First-principles data

Al in the Si(001) surface at a strain of +3% and Br chemical potential Δμ = −0.4 eV / r2SCAN / chemical potential at which the surface clears -1.12 eV / average surface stress 0.102 N/m / distance to the nearest phase boundary 0.68 eV
Sn in the Ge(001) surface at a strain of +1% and Cl chemical potential Δμ = −0.35 eV / DFT-r2SCAN / chemical potential at which the surface clears -0.852 eV / average surface stress 0.0129 N/m / distance to the nearest phase boundary 0.47 eV / energy of segregation -0.243 eV